crystal	method	magnetic moment [μB/atom]
cubic thallium manganese trichloride	r2SCAN+U+rVV10	0.00